DFT results

Q: What does ωB97M-V/SMD//B3LYP-D4 with no outer waters give for [Ta(O2)(OH)4(H2O)]− in water (distorted pentagonal bipyramidal, singlet, ligand bound by 2 O; ligand, in any protonation state: peroxide)?
A: The lowest Wiberg bond order from Ta to the ligand's O is 0.68, the highest Wiberg bond order from Ta to the ligand's O is 0.69, the lowest Ta–hydroxide bond order (Wiberg) is 0.68, the highest WBI among the Ta–OH bonds is 0.76 and the tantalum–water Wiberg bond order (WBO) is 0.26.

Task: estimate the rev-vdW-DF2 result for the reaction Al(CH3)2(Cp)* → Al(CH3)2* + (Cp)* on Al/Ni-terminated NiAl(110) (remark: this method puts whole depositions too far uphill).
Answer: surface reaction energy ΔE, each adsorbate in its own cell -0.19 eV

Task: estimate the ωB97M-V//ωB97X-D3(BJ) result for the gas-phase dissociation WHF2⁺ → WF2 + H⁺ (remark: not checked against measurements; a ground state's spin is unsure).
Answer: ΔE_diss(0 K) 7.65 eV

Q: What does DFT (r2SCAN) give for an O atom (bonded to 2 In and 2 Ga; 3.65 Å from the defect) at interstitial H (charge +1; as a hydroxyl; nearest metals In at 2.5 Å, In at 2.7 Å, Ga at 3.0 Å, In at 3.2 Å and In at 3.3 Å) in amorphous InGaZnO_x (In/Ga/Zn molar ratio 1/4/1) (remark: not checked against measurements; a learned potential made the glass; without the cell's charged background, about 0.2 eV higher per unit of positive charge; with the core hole its sign may differ)?
A: The O 1s binding energy shift without final-state effects, relative to the O average in the defect-free film is 0.70 eV and the O 1s binding energy shift in the initial-state approximation, relative to the same atom without the defect is 0.14 eV.

Q: What does a mean-field microkinetic model on rev-vdW-DF2 (worse than guessing on published processes) give for Ru-on-Ru(0001) thermal ALD (Ru(CpMe)2 first, CH3CH(CH3)OH second) (doses: 10 Pa for 2 s then 100 Pa for 10 s, with 5 s purges) (remark: this model missed its lab check; the model has no sink for the precursor's carbon, so any that stays limits growth; no growth of Ru, with solid C favoured; that may be false, as this functional puts deposition too far uphill)?
A: The net per-cycle Ru growth at 100 °C is 0.00 atoms/nm², the net per-cycle Ru growth at 200 °C is 0.00 atoms/nm², the net per-cycle Ru growth at 300 °C is 0.00 atoms/nm² and the net per-cycle Ru growth at 400 °C is 0.00 atoms/nm².

Task: estimate the r2SCAN+rVV10 result for an O vacancy near the interface of amorphous Al2O3 on β-Ga2O3(-201) (3.1 Å into the amorphous Al2O3 from interface 1, total charge 0, reaction: the O vacancy + H2 → 2 H on its cations) (remark: one path at one site in one model; not checked against measurements).
Answer: energy change from the isolated neutral site and gaseous H2 to the final state -0.90 eV

Q: What does RPBE//rev-vdW-DF2 give for *SiF3 → *SiF2 + *F on the Co/Si-terminated CoSi(100) facet?
A: The barrier height from the adsorbed reactant to the transition state is 0.80 eV.

Q: What does DD-RSH-CAM give for cobalt at an interstitial site (Co_i) in MgO (magnesium oxide) (remark: a lower state may be missing; less sure for a partly filled d or f shell; the host's gap may be too wide; this method missed its lab check)?
A: The (+2/+3) charge transition level above the VBM is 1.48 eV, the (+2/+3) charge transition level below the CBM is 7.05 eV, the (+1/+2) charge transition level above the VBM is 4.98 eV, the (+1/+2) charge transition level below the CBM is 3.55 eV, the (0/+1) charge transition level above the VBM is 7.42 eV and the (0/+1) charge transition level below the CBM is 1.11 eV.